formula; space group; method; remark; energy relative to the composition-weighted average of ZrTe and ZrS in their P6̄m2 forms [meV atom⁻¹]
Zr₃Te₂S; R32; DFT (LDA); doubtful: it includes the strain energy of another functional's geometry; 119.5